DFT results

crystal & space group & case & theory & average displacement of first-nearest-neighbor atoms away from the defect site [Å] & displacement d_max of the most displaced host atom [Å] \\
\hline
monoclinic TiGeO4 & Cm & neutral O vacancy defect (VO) (site 7 of 8), 36-atom cell & DFT (r2SCAN) & 0.102 & 0.709 \\
cubic NiMg6O8 & Fm-3m & neutral O vacancy defect (VO) (6-fold site), 60-atom cell & DFT (r2SCAN) & 0.154 & 0.154 \\
rhombohedral ZnAgMgSr & R3m & neutral Ag on the Mg site (AgMg), 32-atom cell & DFT (r2SCAN) & -0.021 & 0.065 \\
tetragonal Pd5Se8 & I-4m2 & neutral Pd on the Se site (PdSe) (3-fold site), 26-atom cell & DFT (r2SCAN) & -0.055 & 0.177 \\
monoclinic Cd2CaCs2Te4 & C2/m & neutral Ca on the Cd site (CaCd), 36-atom cell & hybrid DFT (HSE06) & 0.132 & 0.196 \\
trigonal Ga2Cu2ScCa & P-3m1 & neutral Cu vacancy defect (VCu), 36-atom cell & DFT (r2SCAN) & 0.021 & 0.186 \\
rhombohedral Mo3V2 & R-3m & neutral Mo vacancy defect (Va_Mo) (next to 4 Mo and 4 V), 35-atom cell & DFT (r2SCAN) & -0.055 & 0.075 \\
Al7P5As2 & R3m & neutral Al vacancy (site 5 of 7), 56-atom cell & DFT (r2SCAN) & 0.081 & 0.085 \\